Computed values

We ran HSE06 on V_Ga near the Al2O3/In0.5Ga0.5As(001) interface with As termination (8.3 Å into the In0.5Ga0.5As from interface 1, the upper As-terminated (001) face of In0.5Ga0.5As against Al2O3, at a site bonded to 4 As) (remark: one site in one model; a metastable level; not converged with the cell's size; a broken-symmetry spin state; this method missed its lab check) and found that its transition level above valence band of In0.5Ga0.5As (-1/-2) is 0.15 eV, its transition level below conduction band of In0.5Ga0.5As (-1/-2) is 0.37 eV, its transition level above valence band of amorphous Al2O3 (-1/-2) is 4.21 eV and its transition level below conduction band of amorphous Al2O3 (-1/-2) is 1.23 eV.